First-principles data

Within ωB97M-V//ωB97X-D3(BJ), the ionizing collision of an electron with a free C2H2 molecule producing C2H + H⁺ + 2e (parent molecule: acetylene) is found to have a thermodynamic threshold (T = 0 K) of 19.27 eV.
the bond scission of adsorbed CHCHC(C)O that gives CCHC(C)O* and H* on molybdenum (321) was studied in harmonic transition-state theory on RPBE//rev-vdW-DF2, where its log10 of the rate constant of the forward reaction in s⁻¹ at 200 °C equals 9.6, its log10 of the rate constant of the forward reaction in s⁻¹ at 300 °C equals 10.3, its log10 of the rate constant of the forward reaction in s⁻¹ at 400 °C equals 10.7 and its log10(k_rev/s⁻¹) at 300 °C, per site at unit coverages equals 6.1.
MoO2Cl2 adsorbed on bare TiN(100) surface (1.16 nm² supercell, gas pressure 10 Pa) was studied in transition-state theory on rev-vdW-DF2//r²SCAN+rVV10 (remark: not checked against measurements), where its log10 of the equilibrium site occupancy (fraction of sites) by the intact molecule at 250 °C, neglecting reactions equals 0.0.
A Zn atom (bonded to 4 O at 1.95 to 2.11 Å) in amorphous ternary oxide containing indium and zinc in a mole ratio of 1 to 2 (non-defective cell, melt-quench realization 1) was studied in r²SCAN with semicore states (remark: such values missed their lab check; a learned potential made the glass), where its ⁶⁷Zn quadrupolar coupling constant C_Q equals 22.9 MHz.
Within RPBE//rev-vdW-DF2, the reaction Ir(acac)(CO)2* → Ir(acac)(CO)* + CO* on Si-terminated IrSi(011) (axes b < a < c) (acac: acetylacetonate) (remark: this method puts whole depositions too far uphill) is found to have a surface reaction energy ΔE, each adsorbate in its own cell of -0.73 eV.
A P-for-Si substitution in β-silicon nitride (P6_3/m) (lowest-energy configuration for each charge state) was studied in DD-r²SCAN (remark: not checked against measurements), where its min eig(Pij), elastic dipole tensor, q = -1, EF − E_VBM = 0 (positive for expansion) equals -5.6 eV, its second-largest principal value of the elastic dipole tensor Pij at q = -1 with the Fermi level at the valence band edge (positive sign for expansion) equals 3.6 eV and its most positive principal value of the elastic dipole tensor for charge state -1, Fermi level pinned at the VBM (positive for an expansive defect) equals 10.9 eV.
Within ωB97M-V/C-PCM//B3LYP-D4, the aqueous cleavage of the Si-N bond of SiH(NH2)2-NHSiH3 (a cluster model of hydrogen-rich nitride or polysilazane) by H3PO4 (3 further explicit waters, etchant at 1 mol/L, associative path) (remark: this method missed its lab check) is found to have a Gibbs free energy of the reactant complex relative to the separated reactants at 25 °C of 9.1 kJ/mol, a ΔG of TS1 for Si-O bond formation at 25 °C with respect to the separate reactants of 9.0 kJ/mol, a G(first intermediate, adduct) − G(separated reactants) at 25 °C of -32.8 kJ/mol, a ΔG‡ of TS2 (2 H transfers) measured from the separated reactants at 25 °C of -7.2 kJ/mol, a relative Gibbs energy of the adduct INT2 (25 °C, separated reactants as zero) of -58.8 kJ/mol and a relative Gibbs energy of TS3 at 25 °C (Si-O bond formation and H transfer, separated reactants = 0) of -38.0 kJ/mol.
The reaction Si-H + H2O → Si-OH + H2 of one molecule with one Si-H bond in silicon-rich hydrogenated amorphous silicon nitride (SiN:H) with 13% H (modelled as Si52N56H16) (at one 1.48 Å bond picked as typical, with the attacked Si bonded to 1 H and 3 N, and the leaving H to 1 Si) was studied in r²SCAN+rVV10 (remark: barely checked against measurements; the glass is a bond-switching model; probably about 0.2 eV too low, to judge by coupled cluster on molecules), where its TS energy (relative to the isolated molecule and bare glass) equals 1.24 eV and its ΔE‡ relative to the molecule's lowest minimum beside the bond equals 1.82 eV.
the reaction Ru(acac)2(CO)2(g) + Al(CH3)3(g) → RuAl(s) + 1/2 CH3CHCHC(CH3)O(g) + 3 CH3CCH(g) + 3/2 HCHO(g) + 2 CO(g) + 2 H2O(g) (acac: acetylacetonate) was studied in ωB97M-V with measured sublimation enthalpies and rev-vdW-DF2's formation energy of the solid (remark: this method missed its lab check), where its reaction enthalpy ΔH at T = 298 K equals 6.75 eV.
the gas-phase reaction Se(nPr)Cl → SeCl + nPr was studied in a collision-limit estimate on CCSD(T)//PBE0-D3(BJ) (remark: not checked against measurements), where its log10 of an upper bound on the high-pressure rate constant in s⁻¹ at 200 °C equals -10.1, its log10 of an upper bound on the high-pressure rate constant in s⁻¹ at 300 °C equals -5.1 and its log10 of an upper bound on the high-pressure rate constant in s⁻¹ at 400 °C equals -1.5.
Within r²SCAN+rVV10, lone vanadium adatom on suspended monolayer graphene with a subnanometre one-ring pore (six C atoms removed) whose 6 edge atoms are each capped by one hydrogen atom (remark: this method missed its lab check) is found to have an Eb at the lowest-energy site, relative to the free atom (positive = bound) of 1.50 eV, a ΔETS for atom permeation, referenced to the gas-phase atom of -0.29 eV, an energy change on moving one V atom from the bulk to its most stable site of 3.41 eV, a relative energy of the pass-through transition state (zero: V atom in its bulk) of 4.62 eV, an energy at the global minimum site vs. adatom on the pristine sheet of -0.42 eV and a relative energy of the pass-through transition state (zero: adatom on pristine sheet) of 0.79 eV.
the reaction AlH(Cp)* → AlH* + (Cp)* on Al/Sc-terminated Al3Sc(111) was studied in rev-vdW-DF2, where its Al-C bond length in the transition state (breaking bond) equals 2.35 angstrom, its imaginary frequency of the transition state (magnitude, rigid slab) equals 61 cm⁻¹, its net adsorbate charge at the transition state from Bader analysis equals -0.44 e and its zero-point energy correction to the forward activation energy equals -0.06 eV.
Within transition-state theory with Eckart tunneling on PW6B95-D3(BJ)//ωB97X-D3(BJ), the gas-phase silylation GaF3 + Si2H6 → Ga(SiH3)F2 + SiH3F (remark: not checked against measurements) is found to have a log10 of the bimolecular rate constant in cm³/(molecule·s) at 100 °C (high-pressure limit) of -18.3, a log10 of the bimolecular rate constant in cm³/(molecule·s) at 200 °C (high-pressure limit) of -17.4, a log10 of the bimolecular rate constant in cm³/(molecule·s) at 300 °C (high-pressure limit) of -16.8 and a log10 of the bimolecular rate constant in cm³/(molecule·s) at 400 °C (high-pressure limit) of -16.4.
Within r²SCAN+rVV10 on rescaled PBEsol geometries, atomic oxygen adsorbed on the (0001) surface of hexagonal ruthenium (Ru) (P6_3/mmc) ((01-19) vicinal, no reconstruction, terraces averaging 10.5 Å in width separated by alternating A- and B-type steps, for the close-packed A-step with a square microfacet, coverage of one O per 8.1 Å of step) (remark: not checked against measurements; the binding is too near zero to tell its sign) is found to have a step-edge binding energy Eb (most favourable terrace site to most favourable step site, positive for attraction to the step) of 0.04 eV, a ΔE_step per unit step length (O, terrace → step) of -5 meV/Å, a log₁₀(θ_step/θ_terrace) for the most favorable step and terrace sites in the dilute Boltzmann limit at 25 °C of 0.7, a log₁₀(θ_step/θ_terrace) for the most favorable step and terrace sites in the dilute Boltzmann limit at 200 °C of 0.4 and a log₁₀(θ_step/θ_terrace) for the most favorable step and terrace sites in the dilute Boltzmann limit at 400 °C of 0.3.
MoCl5 adsorbed on a full inhibitor layer of butylphosphonic acid (bound by BuPO3H2 + OH* → PC4H10O3* + H2O; 5.4 per nm²) on a-Al2O3 (7.2 OH/nm²) (surface cell area 1.11 nm²) was studied in rev-vdW-DF2//r²SCAN+rVV10 (remark: not checked against measurements; one patch of a glass that a learned potential made; the reference layer relaxed to a lower form; the slab has a lower form), where its E_ads of the molecule (negative = bound) equals -0.47 eV.
Ge–Si oxidation by HO2⁻(aq) in SiGe modeled as the GeH(SiH3)(OH)-SiH3 cluster (3 additional explicit water molecules, 1 M etchant, stepwise oxidation, alternative to the lowest pathway found) was studied in PBE0-D3(BJ)/SMD//B3LYP-D4 (remark: this method missed its lab check; the vibrations don't confirm a saddle; ωB97M-V's barriers for Ge and SiGe are far above those from measured etch rates), where its maximum Gibbs energy rise from the reactants or any minimum to a later transition state at 25 °C equals 42.5 kJ/mol.